{"compound": "adsorbate layer of SiH on Si-terminated C54-type TiSi2(111)", "system": "supercell area of 1.36 nm²", "method": "rev-vdW-DF2", "remark": "lies above a mixture of thinner and denser layers in rev-vdW-DF2", "work function at a coverage of 4.4 per nm² [eV]": 4.52, "q_Bader per adsorbate (average, 4.4 nm⁻²) [e]": -0.19}
{"compound": "SiH adsorbed on Si-terminated tetragonal MoSi2(112)", "system": "supercell area of 1.24 nm²", "method": "rev-vdW-DF2", "remark": "may be far too high, as forms that rebuild the surface were set aside", "work function at a coverage of 4.8 per nm² [eV]": 4.49, "q_Bader per adsorbate (average, 4.8 nm⁻²) [e]": 0.02}
{"compound": "pseudomorphic Re on clean ZrN(100)", "system": "3 monolayers", "method": "r²SCAN+rVV10", "work function [eV]": 4.35, "shortest bond from the contact layer to a substrate N atom [Å]": 2.10, "net Bader charge per atom of the first layer [e]": -0.19, "size of the outermost atomic layer's Hirshfeld spin moment, per atom [Bohr magnetons]": 0.00, "ε_d − E_F (top layer) [eV]": -0.89}
{"compound": "atomic O adlayer on Ru(0001)", "system": "supercell area of 1.02 nm²", "method": "rev-vdW-DF2", "work function at a coverage of 7.9 per nm² [eV]": 6.06, "q_Bader per adsorbate (average, 7.9 nm⁻²) [e]": -0.81, "work function at a coverage of 9.8 per nm² [eV]": 6.38, "q_Bader per adsorbate (average, 9.8 nm⁻²) [e]": -0.78, "work function at a coverage of 11.8 per nm² [eV]": 6.48, "q_Bader per adsorbate (average, 11.8 nm⁻²) [e]": -0.76}
{"compound": "O-substituted TiN(100) (11.2 N per nm² replaced, starting from the bare surface)", "system": "0.71 nm² supercell", "method": "r²SCAN+rVV10", "remark": "the slab may be too thin", "work function [eV]": 2.41, "work function change relative to the unmodified surface [eV]": -0.39}
{"compound": "atomic B adlayer on Rh(211)", "system": "supercell area of 1.07 nm²", "method": "rev-vdW-DF2", "remark": "the surface itself rearranges; lies above a mixture of thinner and denser layers in rev-vdW-DF2", "work function at a coverage of 5.6 per nm² [eV]": 5.23, "q_Bader per adsorbate (average, 5.6 nm⁻²) [e]": 0.26, "work function at a coverage of 11.2 per nm² [eV]": 5.24, "q_Bader per adsorbate (average, 11.2 nm⁻²) [e]": 0.24}
{"compound": "Cl-covered Cu(111) at a coverage of 4.6 Cl atoms/nm², starting from the clean surface", "system": "0.66 nm² supercell", "method": "r²SCAN+rVV10", "remark": "this method missed its lab check on level shifts", "work function [eV]": 5.23, "work function change relative to the unmodified surface [eV]": 0.29}
{"compound": "adsorbed C6H6 on the (321) surface of molybdenum", "system": "supercell area of 1.67 nm²", "method": "rev-vdW-DF2", "remark": "a forced packing, past saturation", "work function at a coverage of 3.0 per nm² [eV]": 3.50, "q_Bader per adsorbate (average, 3.0 nm⁻²) [e]": -1.10}
{"compound": "adsorbed SiH on the (111) surface of iridium", "system": "supercell area of 1.03 nm²", "method": "rev-vdW-DF2", "work function at a coverage of 12.6 per nm² [eV]": 4.04, "q_Bader per adsorbate (average, 12.6 nm⁻²) [e]": 0.86, "work function at a coverage of 15.5 per nm² [eV]": 4.16, "q_Bader per adsorbate (average, 15.5 nm⁻²) [e]": 0.70}
{"compound": "niobium arsenide (NbAs)", "space_group": "I4_1md, no. 109", "system": "freestanding 1.18 nm thick membrane with (001) surface orientation, made, asymmetric slab of 8 atomic layers, ordered Cl adlayer (8.3 atoms/nm²) on the Nb-terminated top surface", "method": "DFT-r2SCAN", "remark": "this method missed its lab check on elements' work functions", "mean work function φ (upper and lower surfaces) [eV]": 5.34}
{"compound": "lone copper adatom on suspended monolayer graphene with a subnanometre one-ring pore (six C atoms removed) whose 6 edge atoms are each capped by one fluorine atom", "system": "landing site, 72 atoms in the sheet supercell", "method": "r²SCAN+rVV10", "vacuum level on the atom's side minus Fermi level [eV]": 4.12}
{"compound": "an adlayer of atomic Br on Si-terminated TaSi2(10-12)", "system": "1.53 nm² cell", "method": "rev-vdW-DF2", "remark": "the surface itself rearranges; at best metastable in rev-vdW-DF2; may be far too high, as forms that rebuild the surface were set aside", "work function at a coverage of 11.8 per nm² [eV]": 5.20, "q_Bader per adsorbate (average, 11.8 nm⁻²) [e]": -0.50}
{"compound": "O-covered W(110) at a coverage of 28.3 O atoms/nm², starting from the clean surface", "system": "0.85 nm² supercell", "method": "RPBE//r²SCAN+rVV10", "remark": "a rebuilt layer, which a real surface needn't reach; r2SCAN+rVV10 missed its lab check on level shifts", "work function [eV]": 6.55, "work function change relative to the unmodified surface [eV]": 1.91}
{"compound": "atomic bromine adsorbed as a layer on Si-terminated NbSi2(10-12)", "system": "supercell area of 1.53 nm²", "method": "rev-vdW-DF2", "remark": "the surface itself rearranges", "work function at a coverage of 6.5 per nm² [eV]": 4.99, "q_Bader per adsorbate (average, 6.5 nm⁻²) [e]": -0.57, "work function at a coverage of 7.8 per nm² [eV]": 5.25, "q_Bader per adsorbate (average, 7.8 nm⁻²) [e]": -0.56, "work function at a coverage of 9.1 per nm² [eV]": 5.24, "q_Bader per adsorbate (average, 9.1 nm⁻²) [e]": -0.55}
{"compound": "Pd grown pseudomorphically on Ti(0001)", "system": "3 monolayers", "method": "r²SCAN+rVV10", "remark": "the slab's magnetism may be an artefact", "work function [eV]": 5.11, "shortest bond from the contact layer to a substrate Ti atom [Å]": 2.62, "size of the outermost atomic layer's Hirshfeld spin moment, per atom [Bohr magnetons]": 0.32, "ε_d − E_F (top layer) [eV]": -1.56}
{"compound": "F-covered Al(110) at a coverage of 1.1 F atoms/nm², starting from the clean surface", "system": "0.90 nm² supercell", "method": "RPBE//r²SCAN+rVV10", "remark": "r2SCAN+rVV10 missed its lab check on level shifts", "work function [eV]": 4.52, "work function change relative to the unmodified surface [eV]": 0.49}
{"compound": "adlayer of chd on Ru/Si-terminated CsCl-type RuSi(110)", "system": "0.97 nm² cell, chd: 1,3-cyclohexadiene", "method": "rev-vdW-DF2", "work function at a coverage of 1.0 per nm² [eV]": 4.19, "q_Bader per adsorbate (average, 1.0 nm⁻²) [e]": -0.20, "work function at a coverage of 2.1 per nm² [eV]": 3.69, "q_Bader per adsorbate (average, 2.1 nm⁻²) [e]": -0.28, "work function at a coverage of 3.1 per nm² [eV]": 3.64, "q_Bader per adsorbate (average, 3.1 nm⁻²) [e]": -0.62}
{"compound": "C adatom overlayer on Al-terminated CuAl2(001) (θ phase)", "system": "supercell area of 1.46 nm²", "method": "rev-vdW-DF2", "remark": "lies above a mixture of thinner and denser layers in rev-vdW-DF2", "work function at a coverage of 2.7 per nm² [eV]": 4.09, "q_Bader per adsorbate (average, 2.7 nm⁻²) [e]": -2.66}
{"compound": "an adlayer of CN on Al-terminated RuAl(100)", "system": "1.07 nm² cell", "method": "rev-vdW-DF2", "work function at a coverage of 7.4 per nm² [eV]": 6.02, "q_Bader per adsorbate (average, 7.4 nm⁻²) [e]": -1.02}
{"compound": "Cl-covered RhAl(110) surface with Al/Rh termination (atomic Cl adlayer)", "system": "supercell area of 1.01 nm²", "method": "rev-vdW-DF2", "work function at a coverage of 1.0 per nm² [eV]": 5.06, "q_Bader per adsorbate (average, 1.0 nm⁻²) [e]": -0.65, "work function at a coverage of 3.0 per nm² [eV]": 5.12, "q_Bader per adsorbate (average, 3.0 nm⁻²) [e]": -0.65, "work function at a coverage of 4.0 per nm² [eV]": 5.12, "q_Bader per adsorbate (average, 4.0 nm⁻²) [e]": -0.64}
{"compound": "an adlayer of atomic C on Si-terminated IrSi(011) (axes b < a < c)", "system": "1.57 nm² cell", "method": "rev-vdW-DF2", "remark": "the surface itself rearranges; lies above a mixture of thinner and denser layers in rev-vdW-DF2", "work function at a coverage of 7.6 per nm² [eV]": 4.80, "q_Bader per adsorbate (average, 7.6 nm⁻²) [e]": -1.33}
{"compound": "adsorbed SiH on the (111) surface of nickel", "system": "supercell area of 0.85 nm²", "method": "rev-vdW-DF2", "remark": "at best metastable in rev-vdW-DF2; lies above a mixture of thinner and denser layers in rev-vdW-DF2", "work function at a coverage of 16.5 per nm² [eV]": 4.46, "q_Bader per adsorbate (average, 16.5 nm⁻²) [e]": 0.20}
{"compound": "an adlayer of acac on Al/Co-terminated CoAl(110)", "system": "0.91 nm² cell, acac: acetylacetonate", "method": "rev-vdW-DF2", "remark": "a forced packing, past saturation", "work function at a coverage of 4.4 per nm² [eV]": 3.38, "q_Bader per adsorbate (average, 4.4 nm⁻²) [e]": -1.14}
{"compound": "initially bare Ag(111), after adsorbing 1.2 I per nm²", "system": "0.86 nm² cell", "method": "rev-vdW-DF2//r²SCAN+rVV10", "remark": "r2SCAN+rVV10 missed its lab check on level shifts", "work function [eV]": 4.87, "work function change relative to the unmodified surface [eV]": 0.13}
{"compound": "Cu grown pseudomorphically on Al(110)", "system": "3 monolayers", "method": "r²SCAN+rVV10", "remark": "two layers have merged into one denser, buckled layer", "work function [eV]": 4.76, "shortest bond from the contact layer to a substrate Al atom [Å]": 2.41, "size of the outermost atomic layer's Hirshfeld spin moment, per atom [Bohr magnetons]": 0.00, "ε_d − E_F (top layer) [eV]": -2.43}
{"compound": "molybdenum phosphide (MoP)", "space_group": "P-6m2, no. 187", "system": "isolated [10-10] wire in vacuum, 1.2 nm in diameter,, Mo22P22 per period, 44 atoms in total", "method": "PBEsol on rescaled r²SCAN geometries", "remark": "this method missed its lab check on elements' work functions", "work function [eV]": 4.41}
{"compound": "platinum silicide (PtSi)", "space_group": "Pnma, no. 62", "system": "isolated [100] wire in vacuum, 0.74 nm in diameter,, Pt8Si8 per period, 16 atoms in total", "method": "PBEsol on rescaled r²SCAN geometries", "remark": "this method missed its lab check on elements' work functions; partly reconstructed from the ideal cut; counted from a Fermi level inside its gap", "work function [eV]": 4.82}
{"compound": "NiSi2", "space_group": "Fm-3m", "system": "free-standing 0.76 nm thick (110) film, 4 atomic layers", "method": "RPBE on rescaled r²SCAN geometries", "remark": "this method missed its lab check on elements' work functions", "work function [eV]": 4.53}
{"compound": "Ir grown pseudomorphically on Re(0001)", "system": "2 monolayers", "method": "r²SCAN+rVV10", "work function [eV]": 5.78, "shortest bond from the contact layer to a substrate Re atom [Å]": 2.66, "net Bader charge per atom of the first layer [e]": -0.17, "size of the outermost atomic layer's Hirshfeld spin moment, per atom [Bohr magnetons]": 0.32, "ε_d − E_F (top layer) [eV]": -2.10}
{"compound": "Sn adatom on free-standing bicrystalline graphene with a pentagon-heptagon tilt boundary, θ = 21.8°", "system": "landing site, 96 atoms in the sheet supercell", "method": "r²SCAN+rVV10", "vacuum level on the atom's side minus Fermi level [eV]": 4.06}
{"compound": "titanium aluminide (TiAl)", "space_group": "P4/mmm, no. 123", "system": "isolated [110] wire in vacuum, 0.47 nm in diameter,, indices of the four-atom cell, 3 atoms per repeat, as Al2Ti", "method": "DFT-r2SCAN", "remark": "this method missed its lab check on elements' work functions; the relaxation wasn't fully converged; magnetic here, unlike the bulk, perhaps spuriously", "work function [eV]": 4.04}
{"compound": "initially bare cubic TaN(100), after replacing 5.2 N per nm² by 3 F each", "system": "0.77 nm² cell", "method": "rev-vdW-DF2//r²SCAN+rVV10", "remark": "a rebuilt layer, which a real surface needn't reach; r2SCAN+rVV10's magnetism here may be an artefact; the slab may be too thin; the starting surface has a lower form", "work function [eV]": 4.29, "work function change relative to the unmodified surface [eV]": 0.78}